Computed values

crystal & symmetry & theory & result \\
\hline
PdBiSb & P213 & r2SCAN & D(E$_{F}$) with spin-orbit interaction 0.34 per eV per atom \\
tetragonal Ba$_{2}$PdGa$_{3}$Sn$_{4}$ & No. 115 & r2SCAN & D(E$_{F}$) with spin-orbit interaction 0.40 per eV per atom \\
tetragonal Rh$_{2}$IrAl$_{3}$ & No. 123 & r2SCAN & D(E$_{F}$) with spin-orbit interaction 0.21 per eV per atom; cohesive energy per atom with spin-orbit coupling (SOC) 5.73 eV/atom \\
tetragonal HfTiAuIn & No. 99 & r2SCAN & D(E$_{F}$) with spin-orbit interaction 0.71 per eV per atom \\
orthorhombic MnAu$_{3}$Ga & No. 63 & r2SCAN & D(E$_{F}$) with spin-orbit interaction 0.23 per eV per atom \\
Ti7Bi & I4/mmm & r2SCAN & D(E$_{F}$) with spin-orbit interaction 0.83 per eV per atom \\
monoclinic Sr$_{3}$Au$_{4}$P$_{2}$ & No. 12 & r2SCAN & D(E$_{F}$) with spin-orbit interaction 0.18 per eV per atom \\
orthorhombic PtGa & No. 62 & r2SCAN & D(E$_{F}$) with spin-orbit interaction 0.26 per eV per atom \\
monoclinic Ba$_{8}$IrPt$_{2}$ & No. 12 & r2SCAN & D(E$_{F}$) with spin-orbit interaction 0.67 per eV per atom \\
orthorhombic SrCaAu$_{2}$ & No. 38 & r2SCAN & D(E$_{F}$) with spin-orbit interaction 0.67 per eV per atom \\
monoclinic V$_{4}$W$_{5}$Mo$_{2}$ & No. 12 & r2SCAN & D(E$_{F}$) with spin-orbit interaction 0.51 per eV per atom \\
orthorhombic AuGa & No. 63 & r2SCAN & D(E$_{F}$) with spin-orbit interaction 0.30 per eV per atom \\